YHfPt<sub>4</sub>Ga<sub>2</sub> (P-6m2), (11-20) face, 10.7 Å film; r²SCAN; nearest-neighbor distance averaged over all atoms 2.626 Å; height difference between the highest and lowest nuclei in the film 8.649 Å; shortest interatomic distance 2.539 Å
Ni5Ge (C2/m), (100) surface, 14.7 Å film; r²SCAN; nearest-neighbor distance averaged over all atoms 2.420 Å; height difference between the highest and lowest nuclei in the film 13.40 Å; shortest interatomic distance 2.361 Å
ZrAuAl<sub>2</sub> (Cmcm), (001) face, 13.4 Å film; r²SCAN; nearest-neighbor distance averaged over all atoms 2.662 Å; height difference between the highest and lowest nuclei in the film 12.55 Å; shortest interatomic distance 2.551 Å
W<sub>2</sub>B (I4/mcm), (101) face, 9.0 Å film; r²SCAN; nearest-neighbor distance averaged over all atoms 2.320 Å; height difference between the highest and lowest nuclei in the film 7.418 Å; shortest interatomic distance 2.286 Å